Simulation summary

compound; symmetry; functional; result
Tl2DyHoSe4; P2/m; r²SCAN+rVV10; "electron effective mass along [010] 0.60 mₑ; electron mass 3° off the a-axis 0.65 mₑ; electron effective mass me* at 3° from the (001) normal 1.8 mₑ"
Tl3BiI4Br2; C2, monoclinic; r²SCAN with spin–orbit coupling; band gap Eg including spin-orbit coupling (r2SCAN) 1.47 eV